Calculations on the (130) surface of Cr3GeC in Cmcm with PBEsol yield a work function of 4.66 eV. With r2SCAN, we obtain for the (0001) surface of NaSn2P2 in R-3m a work function of 2.05 eV. Calculations on a (110) slab of tetragonal SnP with r2SCAN yield a work function of 4.29 eV. Calculations on a (101) slab of MoNiB$_2$ in Pnma, no. 62 (nonmagnetic calculation) with r2SCAN yield a work function of 4.58 eV.